| Formula | Symmetry | Theory | Charge neutrality level (CNL) measured from the top of the valence band [eV] |
|---|---|---|---|
| Tl$_{5}$Cd$_{8}$Te$_{5}$F$_{11}$ | P-4m2 | an estimate of the branch point (r2SCAN+rVV10) | 0.51 |
| Pb$_{3}$Cd$_{4}$Te$_{5}$F$_{4}$ | P-4m2 | an estimate of the branch point (r2SCAN+rVV10) | 0.38 |
| ordered Cd$_{1.5}$Zn$_{6.5}$OS$_{7}$ | P-4m2 | an estimate of the branch point (r2SCAN) | 1.50 |
| ordered Hg$_{0.875}$Cd$_{0.125}$Ga$_{2}$O$_{4}$ | P-43m | an estimate of the branch point (r2SCAN+rVV10) | 2.55 |